## monoclinic (P21/c) HfO2 with Sr on 3.12% of the cation sites and Mo on 3.12% of the cation sites, stress-free, one quasi-random Hf30SrMoO64 cell
r2SCAN+rVV10 results
mean q_B(Sr): 1.58 e
mean q_B(Hf): 2.72 e
mean q_B(Mo): 2.84 e
mean q_B(O): -1.34 e

## polar o-Hf0.5Zr0.5O2 with 6.25% of the cations replaced by Sr and 3.12% of the O sites left vacant as compensation, on a (111) polar-phase template at 0% epitaxial strain, in its own energetically favored orientation, one Hf15Zr15Sr2O62 quasirandom configuration
r2SCAN+rVV10 results
mean q_B(Sr): 1.60 e
mean q_B(Hf): 2.72 e
mean q_B(Zr): 2.68 e
mean q_B(O): -1.36 e